Computed values

Calculations on an O atom (bonded to 3 In and 1 Zn; 3.88 Å from the defect) at interstitial H (charge +1; as a hydroxyl; nearest metals Zn at 2.3 Å, In at 2.6 Å, Ga at 2.6 Å, Zn at 2.7 Å and In at 3.0 Å) in amorphous InGaZnO4 (cooled at 270 K/ps) with r²SCAN (remark: not checked against measurements; a learned potential made the glass; without the cell's charged background, about 0.2 eV higher per unit of positive charge; with the core hole its sign may differ) yield an initial-state O 1s core-level binding energy shift relative to the O average in the defect-free film of 0.38 eV and an initial-state O 1s core-level shift (CLS) from the same atom's binding energy in the pristine structure of 0.15 eV.